formula & space group & theory & result \\
\hline
trigonal rubidium calcium ruthenium oxide RbCaRu2O8 & P-3m1 & DFT-r2SCAN & magnetisation 0.15 T; spin polarisation at Fermi level 100 % \\
monoclinic Am(BF4)2 & C2/m & DFT-r2SCAN & magnetisation 0.63 T \\